Simulation summary

| Crystal | Space group | Case | Theory | Remark | Result |
|---|---|---|---|---|---|
| Ag$_{3}$Ba$_{6}$TlTe$_{14}$ | P6$_{3}$/mcm | - | HSE06 hybrid DFT | - | theoretical E$_{g}$^dir 1.51 eV |
| Ta2MoO6 | P42/mnm | - | r2SCAN meta-GGA | - | lowest optic-mode frequency ω$_{opt}$,min -63 cm^-1 |
| Be$_{2}$La$_{3}$P$_{4}$N$_{11}$ | P4bm | - | r2SCAN meta-GGA | - | mass per unit volume 4.82 g cm⁻³; formation energy with respect to competing phases 52 meV/atom; cohesive energy per atom 5.49 eV atom⁻¹ |
| Ir$_{3}$LaB$_{2}$ | P6/mmm | - | revTPSS | - | net magnetic moment μ 0.0 μ_B/atom |
| Be$_{2}$MgS$_{3}$ | Imm2 | - | HSE06 hybrid DFT | - | ΔH$_{f}$ -1.3 eV atom⁻¹ |
| Ba2Ni2Cu | Cm | (001) surface | r2SCAN meta-GGA | - | surface energy 0.3 J/m2 |
| α-dysprosium disilicate | - | - | HSE06 hybrid DFT | 4f levels left out | theoretical E$_{gap}$ 6.5 eV |
| NaKSb$_{2}$Se$_{4}$ | P2/c | - | r2SCAN+rVV10 | - | shear modulus 11 GPa; Young's modulus E 27 GPa |
| SnBi$_{2}$Pb$_{2}$Te$_{2}$Se$_{2}$S$_{2}$ | R$\bar{3}$m | - | HSE06+D3 | - | theoretical E$_{g}$^dir 0.35 eV; mass per unit volume 7.74 g cm⁻³; formation energy with respect to competing phases 25 meV/atom |
| Zn$_{4}$GeO$_{6}$ | I$\bar{4}$2d | - | r2SCAN meta-GGA | - | ε$_{elec}$ from r2SCAN 3.67 |
| ordered Ga$_{0.2}$Al$_{0.8}$As | R3m | temperature: 300 | Boltzmann equation in r2SCAN+rVV10 | - | average κ$_{lat}$ (r2SCAN+vdW, 300 K) 45.3 W m-1 K-1; r2SCAN BTE phonon thermal conductivity κ$_{ph}$ in the direction of poorest heat conduction at room temperature 29.29 W m-1 K-1; ratio of maximum to minimum directional lattice thermal conductivity at room temperature from the Boltzmann transport equation with the r2SCAN functional 1.82; average phonon broadening relative to mode frequency at room temperature from the BTE with the r2SCAN functional 0.29 %; fractional contribution of intermode tunnelling to κ$_{ph}$ at room temperature from the phonon Boltzmann equation in r2SCAN 0.14 % |
| HfCd$_{3}$Na$_{2}$O$_{6}$(103) surface | Fddd | - | r2SCAN meta-GGA | - | ionization potential (IP) 5.0 eV |